First-principles data

Within ωB97X-D3(BJ), gaseous Ni(Me-amd)2⁻ (doublet, anion of: bis(N,N'-dimethylacetamidinato)nickel) is found to have a stockholder (Hirshfeld) charge on Ni of 0.06 e, a Hirshfeld charge on each N,N'-dimethylacetamidinato ligand of -0.53 e, a Ni Hirshfeld spin population of 0.93 and a Hirshfeld spin population on each N,N'-dimethylacetamidinato ligand of 0.04.

Within r²SCAN on r²SCAN+rVV10 geometries, a C atom (bonded to O, and to O and Hf of the surface) of intact adsorbed CO on bare (001) surface of monoclinic HfO2 (coverage 0.95 per nm²) (remark: the surface is metastable, as it has a lower form; a bond of the surface opens) is found to have an initial-state Bader charge of C (no core hole) of 1.19 e.

the SiH3SiHSiH3 adsorbate on a tetragonal WSi2(112) slab with Si termination and a pre-existing Cl adlayer of 8.0 atoms nm⁻² (1.24 nm² cell) was studied in rev-vdW-DF2 (remark: the surface itself rearranges; the layer rearranges into a higher form than its reference, and a lower one may exist; the layer has a lower arrangement that the search missed; may include a further rebuilding of the surface), where its shortest bond from adsorbate Si to surface Si equals 2.41 Å, its r_max(Si–H), adsorbate-internal bonds equals 1.50 Å and its d_Si–Si of the adsorbed species equals 2.36 Å.

An O atom (in O3Ru; bonded to Ru, and to Si of the surface) of reacted RuO4 (split into ORu (on Ge and Si), 2 × O (on Ge and Si) and O (on Si)) on clean Si0.5Ge0.5(100)-p(2×2) with buckled dimers (coverage 0.82 per nm²) was studied in HSE06 ΔSCF on r²SCAN+rVV10 geometries (remark: not checked against measurements; one random arrangement of the alloy; other products may be lower), where its O 1s BE shift (reference: O attached to Ru in RuO4 vapor) equals -5.51 eV.

Within transition-state theory with Eckart tunneling on PBE0-D3(BJ)//ωB97X-D3(BJ), the vapor-phase ligand metathesis of ReCl5 with Al(CH3)3 giving Re(CH3)Cl4 and Al(CH3)2Cl (remark: not checked against measurements; in ωB97M-V at 300 °C it's limited by collisions, so only an upper bound; a far lower saddle may exist; overstated, as the saddle lies below the reactants; a second search found a slower path, over a saddle; strong spin-orbit coupling is left out) is found to have a log10 k_HPL at 100 °C (k in cm³/molecule/s) of -9.5, a log10 k_HPL at 200 °C (k in cm³/molecule/s) of -9.5, a log10 k_HPL at 300 °C (k in cm³/molecule/s) of -9.6 and a log10 k_HPL at 400 °C (k in cm³/molecule/s) of -10.0.

Within binary-encounter-Bethe (BEB) theory on G0W0 levels//ωB97X-D3(BJ), gaseous PS (name: phosphorus monosulfide) (remark: not checked against measurements) is found to have a rate coefficient for ionization by electron impact (Maxwell–Boltzmann distribution, k_BT_e = 2 eV) of 4.3e-16 m³/s, a rate coefficient for ionization by electron impact (Maxwell–Boltzmann distribution, k_BT_e = 3 eV) of 2.8e-15 m³/s, a rate coefficient for ionization by electron impact (Maxwell–Boltzmann distribution, k_BT_e = 5 eV) of 1.5e-14 m³/s and a rate coefficient for ionization by electron impact (Maxwell–Boltzmann distribution, k_BT_e = 10 eV) of 6.7e-14 m³/s.

Within PBEsol ΔSCF on HSE06 geometries, an O atom (bonded to 2 Si at 1.62 Å with an angle of 128°; 3.1 Å from the defect's centre; 2.1 Å into the amorphous SiO2 from the interface) at an N dangling bond (backed by two Si) with O in place of the N (charge 0; 0.1 Å into the amorphous SiO2 from the interface) in a stack of nitrided SiO2 on Si0.75Ge0.25(110) strained to the Si lattice constant (remark: atoms' shifts narrowly missed their lab check; one small model of the interface) is found to have a ΔEB(O 1s) relative to the same atom in the defect-free system of -0.27 eV, an initial-state contribution to the O 1s core-level shift relative to the same atom without the defect of -0.36 eV and a ΔEB^final(O 1s), screening term only, vs. the same atom without the defect of 0.09 eV.

Within HSE06-D3//r²SCAN+rVV10, acetylacetone (enol) adsorbed on bare Si(111), with adatoms and rest atoms (2×2) (coverage 0.65 per nm², intact) (remark: the same calculation in r2SCAN+rVV10 missed its lab check; at best metastable, as a reacted form is lower in r2SCAN+rVV10) is found to have a ΔE_ads (negative means binding) of -2.15 eV.

the aqueous [Cd(H2PO4)2(H2O)4] complex (octahedral, singlet, ligand bound by 2 phosphoryl O, protonated at phosphoryl O ×4; ligand, in any protonation state: phosphate) was studied in ωB97M-V/SMD//B3LYP-D4 with no outer waters, where its IAO-derived charge on the cadmium atom equals 1.59 e, its average IAO charge per H2PO4 ligand equals -0.85 e, its mean q_IAO per H₂O ligand equals 0.03 e and its IAO charge on the most positive H equals 0.439 e.

Within r²SCAN-D4/SMD//B3LYP-D4, the conversion of H2O and SiH2(OH)2 to SiH(OH)3 and H2 in an aqueous medium (undissociated molecules at 1 mol/L in pure water, no explicit solvent) (remark: checked against only a few measurements) is found to have a change in Gibbs energy on reaction at 25 °C of -97.1 kJ/mol.

the second transition state in the aqueous cleavage of the Si-H bond of SiH2(SiH3)-H (a cluster model of silicon) by OH⁻ with N(CH3)4⁺ (3 further explicit waters, etchant at 1 mol/L, its parts already together, associative path; at this point: Si-H breaks and H transfer) was studied in ωB97M-V/SMD//B3LYP-D4, where its Wiberg bond index (WBI) for the Si-H bond to the departing group equals 0.22, its IAO charge on the central Si atom equals 0.76 e and its IAO atomic charge on the departing H atom equals -0.31 e.

the product complex of the gas-phase silylation Ni(EtCp)2 + SiH4 → Ni(EtCp)(SiH3) + EtCpH (triplet; EtCpH: 1-ethylcyclopentadiene) was studied in r²SCAN-D4//ωB97X-D3(BJ) (remark: not checked against measurements), where its H(298 K) − ΣH(free reactants, 298 K) equals 92.9 kJ/mol.

the vapor-phase ligand metathesis of W(CH3)3F3 with Al(CH3)3 giving W(CH3)4F2 and Al(CH3)2F was studied in r²SCAN-D4//ωB97X-D3(BJ) (remark: not checked against measurements), where its ΔHr(T = 298 K) equals -38.5 kJ/mol.

One NH3 molecule in amorphous GeSe2 (at one cell's bottleneck, centred 2 Å from the nearest atom of the undisturbed glass, closest contact H to Se 2.40 Å) was studied in r²SCAN+rVV10 (remark: not checked against measurements; a learned potential made the glass; a lower path may be missing; the top is approximate, as no saddle converged), where its percolation barrier for permeation through the glass, measured from the free gas equals 0.30 eV and its zero-point energy correction to the permeation barrier equals 0.09 eV.

Within HSE06 ΔSCF on r²SCAN geometries, an In atom (neighbours O at 2.04, 2.12, 2.12, 2.19 and 2.19 Å; nearest metal Ga at 3.17 Å; 1.83 Å from the defect) at an O vacancy (charge +2; the missing O was bonded to 2 In and 2 Zn; nearest metals In at 1.8 Å, Zn at 2.0 Å, Zn at 2.3 Å, In at 3.0 Å and Ga at 3.3 Å) in amorphous indium gallium zinc oxide with an atomic ratio of In:Ga:Zn = 2:3:1 (remark: not checked against measurements; a learned potential made the glass; without the cell's charged background, about 0.2 eV higher per unit of positive charge) is found to have an In 3d BE shift vs. mean In BE of the defect-free film of -0.26 eV.

The lanthanum-tantalum pair (La_Hf–Ta_Hf) in HZO in Pc (an ordered alloy, in its lowest form at each charge) was studied in HSE (remark: not checked against measurements), where its ΔEf (q = 0) at a hydrostatic volume change ΔV/V0 = -1.5% equals 215 meV, its ΔEf (q = 0) at a hydrostatic volume change ΔV/V0 = +1.5% equals -215 meV, its formation enthalpy change of the defect in charge state 0 with -2% equibiaxial strain in the (001) plane equals 391 meV, its formation enthalpy change of the defect in charge state 0 with +2% equibiaxial strain in the (001) plane equals -415 meV, its formation energy change ΔE_form of the defect in charge state 0 (uniaxial stress ∥ [100], -1% strain) equals 60 meV and its formation energy change ΔE_form of the defect in charge state 0 (uniaxial stress ∥ [100], +1% strain) equals -64 meV.

Within LAK on r²SCAN geometries, an In atom (bonded to 5 O; 2.48 Å from the defect) at an O vacancy (charge +2; the missing O was bonded to 4 In; nearest metals In at 2.4 Å, In at 2.5 Å, In at 2.5 Å, In at 2.7 Å and Zn at 3.5 Å) in indium zinc oxide (amorphous, 2 In per 1 Zn) (remark: such values missed their lab check, which had only other elements; a learned potential made the glass; the sign means little, as η is near 1) is found to have a ¹¹⁵In nuclear quadrupole coupling constant (C_Q) of -233 MHz.

An O atom (bonded to 2 In and 1 Ga; 3.06 Å from the defect) at an O vacancy (charge 0; the missing O was bonded to 3 In and 1 Ga; nearest metals In at 1.7 Å, In at 2.0 Å, Ga at 2.4 Å, In at 2.7 Å and In at 3.6 Å) in indium gallium oxide (amorphous, 3 In per 1 Ga) was studied in r²SCAN (remark: such values missed their lab check; a learned potential made the glass), where its C_Q(¹⁷O) equals 4.73 MHz and its ηQ equals 0.22.

Within r²SCAN+rVV10, AlN, layered hexagonal, buckling suppressed by constraint, cation-site dopants Ga (16.7%) and Gd (16.7%) (stress-free, one quasi-random Al32Ga8Gd8N48 cell) is found to have a crystal volume per cation-sublattice site of 22.55 Å^3 and a c-to-a ratio of 1.295.

An O atom (bonded to 3 In and 1 Zn; 2.56 Å from the defect) at an O vacancy holding one H (charge -1; as H on metal; the missing O was bonded to 3 In; nearest metals In at 1.9 Å, In at 2.0 Å, In at 3.4 Å, In at 3.5 Å and Zn at 3.5 Å) in amorphous In-Zn oxide (In:Zn = 5:1) was studied in LAK on r²SCAN geometries (remark: such values missed their lab check; a learned potential made the glass; it may ionize in a larger cell; metals trap two of the electrons, and in HSE06 such forms are almost never as stable as charge +1), where its C_Q(¹⁷O) equals -1.36 MHz.

A kink in the step along [1-11] on the (110) surface of Ta in Im-3m (unreconstructed, from the vicinal (17 14 -5) surface with kinks 12.3 Å apart and terraces 9.6 Å wide) was studied in GGA-PBEsol, where its kink relaxation energy (unrelaxed minus relaxed) equals 206 meV and its number of extra broken bonds per kink relative to the straight step (3.41 Å cutoff) equals 1.33.

Within rev-vdW-DF2//r²SCAN+rVV10, the etch step (*N)SiF3 + HF(g) + HF(g) → *NH + HF(g) + SiF4(g) (HF breaking the last Si-N back bond, with a second HF as the proton's relay; once the site has reacted with 2 HF; the site also has a dative bond) on β-Si3N4(0001) with 6.0 × 10^14 cm⁻² NH2 and 6.0 × 10^14 cm⁻² NH (1.50 nm² cell) (remark: r2SCAN+rVV10 missed its lab check on barriers; a higher saddle may lie on the way; a lower path may exist; other bonds change too; the reference surface relaxed to a lower form; the saddle covers only a later part of the step) is found to have an intrinsic barrier from the adsorbed state of 2.08 eV.

Within r²SCAN, an O atom (bonded to 2 In, 1 Ga and 1 Zn; 3.98 Å from the defect) at an O vacancy (charge 0; the missing O was bonded to 2 In and 1 Zn; nearest metals In at 1.8 Å, Zn at 2.0 Å, In at 2.1 Å, In at 3.5 Å and Ga at 3.5 Å) in amorphous indium gallium zinc oxide with an atomic ratio of In:Ga:Zn = 4:2:3 (remark: not checked against measurements; a learned potential made the glass; with the core hole its sign may differ) is found to have an O 1s binding energy shift in the initial-state approximation, relative to the O mean in the pristine film of 0.73 eV and an initial-state contribution to the O 1s binding energy shift, referenced to the same atom with no defect present of 0.01 eV.

Within LC-ωPBE-D3(BJ)/SMD//B3LYP-D4, the reaction of Si(OH)3-OH with OH⁻ in water that cleaves its Si-O bond (4 further explicit waters, etchant at 1 mol/L, associative path) (remark: this method missed its lab check; the change with temperature is unreliable) is found to have a log10 of the pseudo-first-order Eyring rate constant per bond in s⁻¹ at 80 °C and 1 mol/L etchant of 4.5.

The niobium-yttrium pair (Nb_Zr–Y_Zr) in monoclinic zirconium oxide (charge -1, spin 1/2, about C1 symmetry, nucleus: O with 3 Zr at 2.12 to 2.29 Å and 1 Nb at 2.20 Å, 2.2 Å from the atom with the most spin) was studied in r²SCAN on HSE06 geometries, where its site spin magnetisation (Voronoi-cell integration) equals 0.030 electrons.

solid Ga(C8H7F3NO2)3 (C8H7F3NO2 has SMILES Cc1nc(C=C([O-])C(F)(F)F)oc1C) (molecular crystal, space group Pbca, 8 formula units per primitive cell, hypothetical packing copied from the Al analogue) was studied in PBE0-D4//rev-vdW-DF2 (remark: the same calculation in rev-vdW-DF2 missed its lab check on differences between like compounds), where its sublimation energy excluding zero-point and thermal contributions equals 138.5 kJ/mol, its sublimation enthalpy at 298 K from the static energy with a −2RT correction equals 133.5 kJ/mol and its change in D4 dispersion energy on sublimation (static, gas minus crystal) equals 150.4 kJ/mol.

The band of the Hf-N stretch of NH bonded to C and Hf (one mode per cell) at the reacting site after the step O-HfCl3* + MeNH2 → O-HfCl2(NHMe)* + HCl (earlier: HfCl4 binds at O-H and loses Cl as HCl) on hydroxylated α-cristobalite SiO2(101) (single silanols, 4.9 OH/nm²) (1.6 nm² cell) was studied in rev-vdW-DF2 (remark: the product may have lower forms), where its mean length of the bonds involved in the stretch equals 2.062 Å.

F at the Cu(111)/C-terminated 3C-SiC(-1-1-1) coincidence interface (substituting for Cu 1.5 Å from the interface plane, one solute atom per 0.72 nm², matched at 13:9 surface cells, rotated by 13.9°, SiC strained by -1.4% and -1.4%) was studied in r²SCAN (remark: not checked against measurements; an idealized interface, with no sites tried inside the SiC), where its solute segregation energy, referenced to a substitutional site in bulk Cu (negative values favour segregation) equals -0.24 eV.

the gas-phase ligand exchange SiHCl(CH2CH3)2 + Zn(C2H5)2 → SiH(CH2CH3)3 + Zn(C2H5)Cl was studied in ωB97M-V//ωB97X-D3(BJ) (remark: not checked against measurements), where its enthalpy of the singlet transition state relative to the separated reactants at 298 K equals 96.7 kJ/mol.

Within r²SCAN on HSE06 geometries, Pd on Ga's site in β-Ga2O3 in C2/m (charge -1, spin 1, on the Ga site with 6 O at a mean 2.00 Å, about Cs symmetry) is found to have a N↑ − N↓ summed over all Ga atoms of 0.02 electrons, a N↑ − N↓ summed over all O atoms of 0.60 electrons and a N↑ − N↓ summed over all Pd atoms of 1.38 electrons.

A titanium dopant on an aluminum site (Ti_Al) in aluminum nitride (neutral, 1 unpaired electron) was studied in r²SCAN + T-matrix (remark: not checked against measurements; leaves out scattering by the defect's spin or reorientation), where its lowest resonance frequency of phonon scattering from scattering phase shifts, sharp and broad resonances alike equals 4.4 THz.

Within HISS, V_O with added H near the a-La2O3/a-SiO2 interface (0.5 Å into the amorphous La2O3 from interface 1) (remark: one site in one model; not checked against measurements) is found to have a H binding energy at fixed charge state q = +1 (free-atom reference, positive = bound) of 3.96 eV and a hydrogen binding energy (positive when bound, relative to the free atom) for a midgap Fermi level in amorphous La2O3 of 3.92 eV.